Calculated properties

[r2SCAN+rVV10//rev-vdW-DF2] Al(N(CH3)2)(acac) adsorbed on Al/Ru-terminated RuAl(110), acac: acetylacetonate (remark: the same calculation in rev-vdW-DF2 missed its lab check; the slab's lower magnetic state isn't used): ΔE_f (vs. Al(s), CH4(g), H2O(g), NH3(g), H2(g)) = 3.34 eV
[LC-ωPBE-D3(BJ)/SMD//B3LYP-D4] reaction in which HF cleaves the Ge–N bond of GeF3-NHGe(OH)3, a model fragment of an oxidised germanium nitride surface, in an aqueous medium, 3 additional explicit water molecules, 1 M etchant, associative mechanism (remark: this method missed its lab check; in ωB97M-V/SMD it lies below a neighboring minimum, so is no barrier from that side): relative Gibbs energy of TS2 (hydrogen transfer, 25 °C, separated reactants as zero) = 9.7 kJ/mol, Gibbs free energy of TS3 (2 H transfers) relative to the separated reactants at 25 °C = 9.3 kJ/mol
[r2SCAN ΔSCF on r2SCAN+rVV10 geometries] amorphous Ta2O5 surface at a coverage of 4.7 OH per nm², N atom (in C6H18N3Zr; bonded to 2 C and Zr; accepting an H bond from O; one of 3 alike) of the adsorbed product of the step O-H* + Zr(NMe2)4 → O-Zr(NMe2)3* + HNMe2, θ = 0.79 nm⁻² (remark: not checked against measurements; one small patch, and a learned potential made the glass; the surface is metastable, as it has a lower form; the product may have lower forms): N 1s CLS (reference: N coordinated to 2 C and 1 Zr in a free Zr(NMe2)4 molecule) = -0.28 eV, initial-state contribution to the N 1s core-level shift relative to N bonded to 2 C and Zr in gas-phase Zr(NMe2)4 = 0.64 eV, final-state component of the N 1s XPS shift relative to N with 2 C and Zr neighbors in gaseous tetrakis(dimethylamido)zirconium = -0.92 eV
[r2SCAN] Mg-for-Si substitution at the (113) twin interface in TiSi2 with the C54 structure, substituted atom: Si, distance to boundary plane: 1.8 Å, area per solute: 0.72 nm², axis convention: a < b < c (remark: not checked against measurements): solute segregation energy, referenced to a substitutional site in bulk TiSi2 (negative values favour segregation) = -0.67 eV
[LDA on r2SCAN+rVV10 geometries] shorted MFM stack of IrAl(110)/o-HfO2(001) (Pca21)/IrAl(110), 8 cation planes thick, CsCl-type IrAl strained to fit the film, abrupt single-domain model, polarization counted from cubic fluorite, polarized from bottom to top, with one O moved from the film's outermost layer into the electrode at the top interface, one per 79 Å², neutral cell (remark: the same calculation in r2SCAN+rVV10 missed its lab check): energy cost of moving the O atom from the film into the electrode = 3.48 eV
[optB88-vdW//rev-vdW-DF2] elementary step HCOOH* → CHOH* + O* on EtCp-covered Rh(111) (1.9 EtCp nm⁻²), supercell area of 1.57 nm² (remark: not checked against measurements): energy change of the surface reaction, each species adsorbed on its own = 0.27 eV
[r2SCAN+rVV10] Sc+W co-substituted ZrO2 with the tetragonal P42/nmc structure (cation-site fractions: 6.25% Sc, 3.12% W), σ = 0, single SQS configuration, Zr29Sc2WO64: Bader charge of Sc (average) = 2.14 e, Bader charge of Zr (average) = 2.70 e, Bader charge of W (average) = 3.08 e, Bader charge of O (average) = -1.34 e
[harmonic transition-state theory on RPBE//rev-vdW-DF2] reaction Ru(dmbd)(CO)3* → Ru(dmbd)(CO)2* + CO* on Ru(0001) precovered with 7.5 CO per nm², 1.59 nm² cell, dmbd: 2,3-dimethylbutadiene (remark: may be too fast, as any rise to the separated fragments isn't counted): log10(reaction probability per collision from the gas) at 300 °C, site blocking by the layer ignored = -15.4